HfSn2 in Cmcm by AM05 → electronic density of states near the Fermi level (within about 0.2 eV) 0.369 states/eV per atom
Rh5Pb in R32 by HSE06 → electronic density of states near the Fermi level (within about 0.2 eV) 1.088 states/eV per atom